DFT results

r2SCAN meta-GGA run on Ni5Si3 in Cmmm, orthorhombic finished: enthalpy of formation = -0.46 eV per atom
r2SCAN meta-GGA run on MgTaB4 in Immm, orthorhombic finished: enthalpy of formation = -0.51 eV per atom
r2SCAN meta-GGA run on La2CoCuAu in Cmcm, orthorhombic finished: enthalpy of formation = -0.35 eV per atom
r2SCAN+rVV10 run on K2Cr2AsSe6 in C2/m, monoclinic finished: enthalpy of formation = -0.86 eV per atom
r2SCAN meta-GGA run on CaPtGeSi in Cmcm, orthorhombic finished: enthalpy of formation = -0.86 eV per atom
r2SCAN meta-GGA run on Na2Nb3F9 in C2/m, monoclinic finished: enthalpy of formation = -2.96 eV per atom
r2SCAN meta-GGA run on MnFeSi in Pnma, orthorhombic finished: enthalpy of formation = -0.35 eV per atom
r2SCAN meta-GGA run on CsRbBi2O4 in C2, monoclinic finished: enthalpy of formation = -1.45 eV per atom
r2SCAN meta-GGA run on SrAl2(SeO3)4 in P-1 finished: enthalpy of formation = -1.81 eV per atom
r2SCAN meta-GGA run on La3Y in C2/m, monoclinic finished: enthalpy of formation = 0.02 eV per atom
r2SCAN meta-GGA run on Ti2RuPd in P4/mmm, tetragonal finished: enthalpy of formation = -0.60 eV per atom
r2SCAN meta-GGA run on SrRuOsP2 in I-4m2 finished: enthalpy of formation = -0.91 eV per atom
r2SCAN+rVV10 run on CuC2O4·3H2O in Pcca, orthorhombic finished: enthalpy of formation = -1.06 eV per atom
r2SCAN meta-GGA run on Ba7In13 in P-3m1, trigonal finished: enthalpy of formation = -0.59 eV per atom
r2SCAN+rVV10 run on Cs2SiTeSe2 in C2/m, monoclinic finished: enthalpy of formation = -1.07 eV per atom
r2SCAN meta-GGA run on La3Fe7Al2 in R-3m, rhombohedral finished: enthalpy of formation = 0.02 eV per atom